Computed values

crystal & space group & case & experiment & theory & remark & result \\
\hline
LaRhPF & P4/nmm & (100) surface, 7.8 Å film & - & HSE06 hybrid DFT & - & density of states within about 0.2 eV of the Fermi level 0.287 states/eV per atom \\
MoPd6Zn & P4/mmm & neutral Mo-on-Zn antisite, 32-atom cell, from the pure elements & - & DFT (PBEsol) & - & formation energy 2.11 eV \\
hexagonal Zr$_{5}$BSn$_{3}$ & P6$_{3}$/mcm & substitutional Bi impurity at the Sn site, 1-in-12 replacement & - & HSEsol & - & density of states within about 0.4 eV of the Fermi level 0.491 states/eV per atom \\
TaMo3CN & Imm2 & - & - & r2SCAN meta-GGA & - & density of states within about 0.2 eV of the Fermi level 0.374 states/eV per atom \\
AgBiF5 & C2/c & Hg substituting for Ag, 1 in 4 & - & DFT (PBEsol) & - & density of states within about 0.4 eV of the Fermi level 0.208 states/eV per atom \\
tetragonal Zr$_{2}$ZnPd$_{8}$Ag & I4mm & dopant pair: middle & - & r2SCAN meta-GGA & doubtful: the result may have an error that comes from the set-up or the analysis & interaction energy of the pair (negative for attraction) -0.816 eV \\
tetragonal CaGe$_{3}$ & I4/mmm & - & - & vdW-DF3-opt1 & doubtful & density of states within about 0.4 eV of the Fermi level 0.416 states/eV per atom \\
rhombohedral Ti (titanium) & R$\bar{3}$m & (11$\bar{2}$0) surface plane, slab thickness = 5.8 Å & bulk Ti (hexagonal): band gap 0 eV (a metal, no gap) & HSE06 hybrid DFT & - & calculated band gap 0.00 eV \\
orthorhombic Fe$_{3}$Co$_{2}$Pt$_{4}$Ni & Pmm2 & substitutional Au impurity at the Pt site (next to 8 Fe, 1 Ni and 3 Pt), 1-in-16 replacement & - & DFT (PBEsol) & - & density of states within about 0.4 eV of the Fermi level 0.953 states/eV per atom; spin polarisation near the Fermi level -48.78 %; net spin moment of the cell 56.3 μB; largest spin moment on one atom 2.892 μB \\
rhombohedral ScIr$_{2}$Ga$_{4}$ & R$\bar{3}$m & substitutional Sn impurity at the Ga site (10-fold site), 1-in-16 replacement & - & mBEEF & - & density of states within about 0.4 eV of the Fermi level 0.428 states/eV per atom \\
orthorhombic Al$_{2}$O$_{3}$ (aluminum(III) oxide) & Pbcn & substitutional Zr impurity at the Al site, 1-in-16 replacement & undoped Al2O3 (phase not stated): band gap 8.7 eV (approximate value) & PBEsol+SOC & - & calculated widest gap near the Fermi level 5.015 eV; calculated gap between filled and empty levels 0.077 eV \\
monoclinic ordered Sn$_{0.5}$Ge$_{0.5}$Se$_{0.5}$Te$_{0.5}$ & Cc & (010) surface plane, slab thickness = 12.6 Å & - & HSE06 hybrid DFT & - & ionization potential 4.90 eV \\
MgZn5Se2Te4 & P3m1 & neutral Se interstitial, 36-atom cell, from the pure elements & - & HSE06 hybrid DFT & doubtful: it includes the strain energy of another functional's geometry & formation energy 1.34 eV \\
rhombohedral KTaO$_{3}$ (potassium metatantalate) & R$\bar{3}$ & (11$\bar{2}$0) surface plane, slab thickness = 10.9 Å & bulk KTaO3 (Pm-3m): band gap 3.4 eV & HISS & - & calculated band gap 6.81 eV \\
Cu2NiSnO4 & P2/m & - & - & PBEsol+DMFT & - & largest lasting moment of a d shell in the paramagnet 1.890 μB; largest instantaneous moment of a d shell 1.921 μB \\
monoclinic Zn$_{3}$Ta$_{2}$O$_{8}$ & C2/c & substitutional B impurity at the Zn site (site 2 of 2), 1-in-6 replacement & - & DFT (PBEsol) & - & substitution energy 0.78 eV \\
rhombohedral Co$_{2}$CuSn$_{4}$ & R$\bar{3}$m & (10$\bar{1}$1) surface plane, slab thickness = 10.5 Å & - & HSE03 & doubtful: it includes the strain energy of another functional's geometry & surface energy 1.07 J/m² \\
HoFe3C2 & P6/mmm & - & - & r2SCAN meta-GGA & doubtful & volume 10.3 Å³ per atom \\
Sr3In2As4 & C2/m & - & - & PBEsol+D3(BJ) & - & calculated gap between filled and empty levels 0.143 eV \\
Y2Pd2Cu3 & C2/m & (100) surface, 13.3 Å film & - & SG4 & - & work function 3.27 eV \\
Ag3PSe4 & Pmn21 & Sn substituting for Ag (site 1 of 2), 1 in 12 & - & PET-OMat-S (machine-learned potential) & - & substitution energy -0.05 eV \\
trigonal ordered W$_{0.5}$Mo$_{0.5}$Se$_{0.5}$Te$_{1.5}$ & P3m1 & substitutional Sb impurity at the W site (next to 6 Se), 12.5% Sb doping & - & r2SCAN+rVV10 & - & lattice constant a 3.527 Å; lattice constant c 27.67 Å; mean distance from the doped site to its 6 nearest neighbours 2.719 Å; change in volume per atom 2.165 % \\
tetragonal CaPd$_{2}$O$_{4}$ & I4$_{1}$/a & neutral Ca vacancy, periodic cell with 28 atoms & - & r2SCAN meta-GGA & - & mean outward shift of the defect site's first shell of neighbours 0.193 Å; largest shift of a host atom 0.268 Å \\
BaCaZn2Sn2 & P-3m1 & (11-20) surface, 9.3 Å film & - & DFT (PBEsol) & - & density of states within about 0.2 eV of the Fermi level 0.205 states/eV per atom \\